Simulation summary

When In3AlAs4 [Pmm2] is calculated with r2SCAN+D3(BJ), the K<sub>0</sub> is 65 GPa.
We ran MACE-MPA-0 (machine-learned potential) on cubic perovskite CaNbO3 [Pm-3m] and found that its K<sub>0</sub> is 191 GPa.
We ran PET-OMat-S+D3(BJ) (machine-learned potential) on triclinic Hf<sub>3</sub>Ge<sub>3</sub>Si<sub>6</sub>N<sub>16</sub> [P1] and found that its K<sub>0</sub> is 157 GPa.
When La3Al [Pm-3m] is calculated with PET-OMat-S (machine-learned potential), the K<sub>0</sub> is 36 GPa.